First-principles data

Compound; Space group; Method; Strongest infrared line [cm-1]; Strongest infrared line's intensity [km/mol]; Total infrared intensity [km/mol]; Highest polar longitudinal frequency [cm-1]
orthorhombic GeS2; -; r2SCAN+rVV10 and r2SCAN; 366; 166; 785; 442
trigonal Br9Cs3Sb2; P-3m1; r2SCAN+rVV10 and r2SCAN; 126; 859; 2394; 206
triclinic Br10CoY6; P-1; r2SCAN+rVV10 and HSE06; 249; 451; 2895; 279
hexagonal CmCl3; P63/m; r2SCAN and HSE06; 139; 362; 676; 231
PbC12N4H10Cl2; P-1; r2SCAN+rVV10 and r2SCAN; 1629; 507; 2804; 3191
Ba2NbF8; Cm; r2SCAN and HSE06; 495; 704; 3268; 609
monoclinic MoO6Sr3; C2/m; r2SCAN; 522; 1871; 11451; 725
monoclinic AsS2Sb2; C2/m; r2SCAN+rVV10 and r2SCAN; 109; 986; 2868; 343
orthorhombic AsSbSe3; Pnma; r2SCAN+rVV10 and r2SCAN; 79; 1440; 3379; 241
cubic AsNiSc; F-43m; r2SCAN; 267; 549; 669; 290
rhombohedral Al2GaO6V; R3; r2SCAN+U and HSE06; 523; 2217; 8720; 815
triclinic B4O11Sc2Sr2; P-1; r2SCAN; 1346; 3851; 19408; 1491
AgCuIn2S4; I-42m; r2SCAN; 214; 660; 2085; 325
orthorhombic F2IO2Rb; Pca21; r2SCAN; 796; 401; 1781; 858
monoclinic Ba3O6Te; P21/c; r2SCAN; 376; 834; 6956; 682
ZnIn2Se2S2; P1; r2SCAN+rVV10 and r2SCAN; 292; 372; 1722; 340
trigonal F2MnO6S2; P-3; r2SCAN+U+rVV10 and HSE06; 1247; 3318; 5317; 1343
monoclinic CaCrLaMoO6; Pc; r2SCAN+U and HSE06; 556; 1514; 11567; 758
monoclinic GePtS2Se; C2/m; r2SCAN+rVV10 and r2SCAN; 353; 215; 647; 415
trigonal FeLa6S14Sn2; P3; r2SCAN and HSE06; 164; 2321; 10846; 403
W2MoTe2Se4; P3m1; r2SCAN+rVV10 and r2SCAN; 242; 333; 355; 303
MgZrN2; Pnma; r2SCAN; 231; 1337; 6105; 769
orthorhombic AgCl2Cs; -; r2SCAN+rVV10 and r2SCAN; 94; 120; 350; 224
LiFe(PO4)(OH); P-1; r2SCAN+U and HSE06; 1035; 1188; 8100; 3498
HfV3O9; Cc; r2SCAN+U and HSE06; 725; 2539; 22374; 1026
β-Li3O4P; -; r2SCAN; 1006; 711; 4249; 1138
rhombohedral AlH3; R-3c; r2SCAN; 1808; 2742; 8935; 1972
KBaFeO3; Cmce; r2SCAN+U and HSE06; 586; 723; 3282; 783
tetragonal Ag4Cu3F10; I4/mmm; PBEsol+U; 170; 723; 3743; 542
orthorhombic As2Cs2Pd; Cmcm; r2SCAN+rVV10 and r2SCAN; 282; 67.0; 282; 288
tetragonal La2SrTe4; I-42d; r2SCAN+rVV10 and r2SCAN; 115; 444; 1640; 166
rhombohedral MnO6Sc2Ti; R3; r2SCAN+U and HSE06; 416; 2950; 12191; 753